Task: estimate the r2SCAN+D3(BJ) result for K4BrF3 in No. 221 (remark: doubtful: it includes the strain energy of another functional's geometry).
Answer: mixing energy relative to KF and KBr in the Fm-3m structure 192.6 meV atom⁻¹